Calculated properties

r2SCAN predicts that Ti7Si3 (Fmmm) has a density of 4.43 g/cm³, an energy above competing phases of 14 meV/atom, a cohesive energy of 5.31 eV/atom and a states at Fermi level of 0.47 per eV per atom. r2SCAN gives InWO (#147) a density of 10.31 g/cm³ and a states at Fermi level of 0.27 per eV per atom. rev-vdW-DF2 gives BPS₄ (#112) a density of 2.24 g/cm³ and an energy above competing phases of 14 meV/atom. When BPS4 (α, orthorhombic, I222) is measured, the density is 2.12 g/cm³ (calculated from measured lattice parameters, X-ray). HSEsol predicts that Cs₄AgSb₂Cl₁₂ (#123) has a density of 3.80 g/cm³ and an energy above competing phases of 17 meV/atom. r²SCAN+rVV10 predicts that PtTiF₇ (#1) has a density of 5.20 g/cm³, an energy above competing phases of 37 meV/atom and a cohesive energy of 4.52 eV/atom. r²SCAN+D4 gives SbAs (#166) a density of 6.22 g/cm³, an energy above competing phases of 13 meV/atom and a states at Fermi level of 0.07 per eV per atom. As measured, SbAs (allemontite, R-3m) has a density of 6.15 g/cm³. r2SCAN predicts that ordered Sc₀.₅In₀.₅N (#141) has a density of 6.48 g/cm³, an energy above competing phases of 134 meV/atom and a cohesive energy of 5.01 eV/atom. r2SCAN gives Sc₂GaVN₂ (#194) a density of 4.96 g/cm³, an energy above competing phases of 197 meV/atom, a cohesive energy of 5.55 eV/atom and a states at Fermi level of 0.43 per eV per atom. r²SCAN+rVV10 gives Mn2HfSe4 (P2/c) a density of 6.58 g/cm³, an energy above competing phases of 39 meV/atom and a cohesive energy of 4.64 eV/atom. r²SCAN+rVV10 predicts that InC (#164) has a density of 5.81 g/cm³, an energy above competing phases of 30 meV/atom, a cohesive energy of 5.15 eV/atom and a states at Fermi level of 0.21 per eV per atom. r2SCAN gives Sr₂TaP₂ (#59) a density of 5.53 g/cm³, an energy above competing phases of 139 meV/atom, a cohesive energy of 4.66 eV/atom and a states at Fermi level of 0.49 per eV per atom. r2SCAN gives Sr2Mo2O5 (Cmmm) a density of 6.28 g/cm³, an energy above competing phases of 177 meV/atom, a cohesive energy of 5.59 eV/atom and a states at Fermi level of 0.20 per eV per atom. r2SCAN predicts that CaB2O4 (P63) has a density of 3.34 g/cm³ and a cohesive energy of 6.60 eV/atom. Experiment gives CaB2O4 (calciborite, Pccn) a density of 2.88 g/cm³. r2SCAN predicts that BaB₅O₇N (#4) has a density of 4.49 g/cm³, an energy above competing phases of 34 meV/atom and a cohesive energy of 6.65 eV/atom. r2SCAN predicts that VTlH (#11) has a density of 9.25 g/cm³, an energy above competing phases of 46 meV/atom, a cohesive energy of 3.17 eV/atom and a states at Fermi level of 0.27 per eV per atom. r2SCAN gives Nb₁₂MoSn₃ (#47) a density of 8.85 g/cm³, an energy above competing phases of -5 meV/atom, a cohesive energy of 5.98 eV/atom and a states at Fermi level of 0.82 per eV per atom. r2SCAN gives YScVFe₃ (#186) a density of 5.92 g/cm³, an energy above competing phases of 103 meV/atom, a cohesive energy of 4.48 eV/atom and a states at Fermi level of 0.76 per eV per atom. r²SCAN+U predicts that KTiF₄ (#62) has a density of 2.91 g/cm³ and an energy above competing phases of -21 meV/atom. r2SCAN predicts that Pt₄Ge₅ (#31) has a density of 12.30 g/cm³, an energy above competing phases of 4 meV/atom, a cohesive energy of 5.11 eV/atom and a states at Fermi level of 0.22 per eV per atom. r2SCAN predicts that Nb6Mn6ZnGaSi4 (C2/m) has a density of 7.37 g/cm³, an energy above competing phases of 79 meV/atom, a cohesive energy of 4.91 eV/atom and a states at Fermi level of 0.51 per eV per atom. r2SCAN gives RbAlSiTe₄ (#23) a density of 3.95 g/cm³, an energy above competing phases of -15 meV/atom and a cohesive energy of 3.22 eV/atom. r2SCAN gives Zr2WN4 (P63/m) a density of 8.20 g/cm³ and a cohesive energy of 6.82 eV/atom. r2SCAN gives MnSi (#14) a density of 5.88 g/cm³, an energy above competing phases of 92 meV/atom, a cohesive energy of 4.19 eV/atom and a states at Fermi level of 0.46 per eV per atom. Experiment gives MnSi (P213) a density of 5.9 g/cm³ (given as specific gravity). r²SCAN+rVV10 gives SnNbO3 (C2/c) a density of 5.95 g/cm³ and a states at Fermi level of 0.08 per eV per atom.